Calculated properties

ZrRh2Cd [Fm-3m] by r2SCAN -> theoretical density 10.21 g/cm^3, energy above the lowest-energy combination of other phases -57 meV per atom, atomization energy per atom 5.11 eV atom⁻¹, N(EF) 0.25 per eV per atom
hexagonal Zn2Co3O8 [No. 186] by r2SCAN+U -> theoretical density 5.69 g/cm^3, energy above the lowest-energy combination of other phases 112 meV per atom
Ti6CoAs2 [P-62m] by r2SCAN -> theoretical density 5.91 g/cm^3, energy above the lowest-energy combination of other phases 13 meV per atom, atomization energy per atom 5.00 eV atom⁻¹, N(EF) 0.58 per eV per atom
Sc4Si2N [I4/mmm] by r2SCAN -> theoretical density 3.29 g/cm^3, energy above the lowest-energy combination of other phases 94 meV per atom, atomization energy per atom 5.43 eV atom⁻¹, N(EF) 0.72 per eV per atom
Sc5SbTe5 [C2/m] by r2SCAN -> theoretical density 5.42 g/cm^3, energy above the lowest-energy combination of other phases 28 meV per atom, atomization energy per atom 4.45 eV atom⁻¹, N(EF) 0.42 per eV per atom
hexagonal SmNiAs [No. 187] by r2SCAN -> theoretical density 8.26 g/cm^3, energy above the lowest-energy combination of other phases 45 meV per atom, N(EF) 0.55 per eV per atom
tetragonal Sr12Ga14O33 [No. 82] by r2SCAN -> theoretical density 4.23 g/cm^3, energy above the lowest-energy combination of other phases 37 meV per atom, atomization energy per atom 5.16 eV atom⁻¹
orthorhombic La8Ir24Al15Ge [No. 35] by r2SCAN -> theoretical density 12.25 g/cm^3, energy above the lowest-energy combination of other phases 48 meV per atom, atomization energy per atom 6.32 eV atom⁻¹, N(EF) 0.54 per eV per atom
Ca8Mn8TiSi7O32 [Cm] by HSE06 -> theoretical density 3.48 g/cm^3, energy above the lowest-energy combination of other phases 6 meV per atom
trigonal MgGeTeO6 [No. 163] by r2SCAN+rVV10 -> theoretical density 5.53 g/cm^3, energy above the lowest-energy combination of other phases 2 meV per atom, atomization energy per atom 4.69 eV atom⁻¹
monoclinic La24MgAl7O48 [No. 8] by HSE06 -> theoretical density 5.76 g/cm^3, energy above the lowest-energy combination of other phases 37 meV per atom
Ba2Zr2Si3O12 [P213] by r2SCAN -> theoretical density 4.42 g/cm^3, energy above the lowest-energy combination of other phases 23 meV per atom, atomization energy per atom 6.70 eV atom⁻¹
trigonal AgAsTeO6 [No. 163] by r2SCAN -> theoretical density 5.82 g/cm^3, energy above the lowest-energy combination of other phases -27 meV per atom, atomization energy per atom 3.77 eV atom⁻¹
tetragonal CuInSiTe4 [No. 82] by r2SCAN -> theoretical density 5.37 g/cm^3, energy above the lowest-energy combination of other phases 9 meV per atom, atomization energy per atom 3.11 eV atom⁻¹
orthorhombic Zr3NiP2 [No. 62] by r2SCAN -> theoretical density 6.51 g/cm^3, energy above the lowest-energy combination of other phases 18 meV per atom, atomization energy per atom 5.99 eV atom⁻¹, N(EF) 0.56 per eV per atom
triclinic ZrZn15Sn16Sb16P16 [No. 1] by r2SCAN+rVV10 -> theoretical density 5.28 g/cm^3, energy above the lowest-energy combination of other phases 76 meV per atom, atomization energy per atom 3.08 eV atom⁻¹, N(EF) 0.02 per eV per atom